First-principles data

reaction Co(CO)3(NO)(g) → Co(s) + C(s) + 2 CO2(g) + 1/2 N2(g); RPBE//rev-vdW-DF2 (remark: this method missed its lab check, putting depositions too far uphill); ΔE_rxn (electronic): -2.60 eV; thermodynamic driving force as ΔG of reaction at 200 °C, each gas at 1 bar: -3.25 eV; thermodynamic driving force as ΔG of reaction at 300 °C, each gas at 1 bar: -3.38 eV; thermodynamic driving force as ΔG of reaction at 400 °C, each gas at 1 bar: -3.51 eV
the reaction Ir(EtCp)(chd)(g) → Ir(s) + 35/4 C(s) + 17/4 CH4(g), chd: 1,3-cyclohexadiene; RPBE//rev-vdW-DF2 (remark: this method missed its lab check, putting depositions too far uphill); ΔE_rxn (electronic): -4.66 eV; thermodynamic driving force as ΔG of reaction at 200 °C, each gas at 1 bar: -6.84 eV; thermodynamic driving force as ΔG of reaction at 300 °C, each gas at 1 bar: -7.24 eV; thermodynamic driving force as ΔG of reaction at 400 °C, each gas at 1 bar: -7.62 eV
reaction 1/2 [IrCl3]2(g) + 3/2 SiH(CH3)3(g) → Ir(s) + 3/2 SiCl(CH3)3(g) + 3/2 HCl(g); r²SCAN+rVV10//rev-vdW-DF2 (remark: this method missed its lab check, putting depositions too far uphill); ΔE_rxn (electronic): -3.63 eV; thermodynamic driving force as ΔG of reaction at 200 °C, each gas at 1 bar: -4.22 eV; thermodynamic driving force as ΔG of reaction at 300 °C, each gas at 1 bar: -4.33 eV; thermodynamic driving force as ΔG of reaction at 400 °C, each gas at 1 bar: -4.45 eV
the reaction 8 Al(CH3CH(CH2)CH3)3(g) + Ta(CH3)3Cl2(g) → Al3Ta(s) + 3 Al(CH3CH(CH2)CH3)2(CH3)(g) + 2 Al(CH3CH(CH2)CH3)2Cl(g) + 14 CH3C(CH2)CH3(g) + 7 H2(g); optB88-vdW//rev-vdW-DF2 (remark: this method missed its lab check, putting depositions too far uphill); ΔE_rxn (electronic): 7.82 eV; thermodynamic driving force as ΔG of reaction at 200 °C, each gas at 1 bar: -6.39 eV; thermodynamic driving force as ΔG of reaction at 300 °C, each gas at 1 bar: -8.93 eV; thermodynamic driving force as ΔG of reaction at 400 °C, each gas at 1 bar: -11.47 eV